Task: estimate the r2SCAN+rVV10 result for the (100) surface of MoGa15Ge4Sb8Te4 [P1].
Answer: surface energy σ 0.7 J/m2

Task: estimate the PBEsol result for the (101̄3) facet of CuNb₂CS₂ [P3m1].
Answer: surface energy σ 1.1 J/m2

Task: estimate the r2SCAN result for the (100) facet of Sr₂Ca₂In₂N [I4₁/amd].
Answer: surface energy σ 0.7 J/m2

Task: estimate the r2SCAN result for the (100) surface of Rh6AuIn5 [Cmmm].
Answer: surface energy σ 1.4 J/m2

Q: What does r2SCAN give for the (100) surface of spinel MgGa2O4 [Fd-3m] (remark: may be polar)?
A: The surface energy σ is 2.1 J/m2.

Task: estimate the r2SCAN result for the (210) facet of A15 W₃Si.
Answer: surface energy σ 2.9 J/m2

Task: estimate the r2SCAN result for the (101̄) facet of Cu₂CdGeTeSe₃ [Cm] (remark: may be polar).
Answer: surface energy σ 0.4 J/m2

Q: What does r2SCAN give for the (10-12) surface of LaNi3Ge2 [P63/mmc] (no spin)?
A: The surface energy σ is 1.5 J/m2.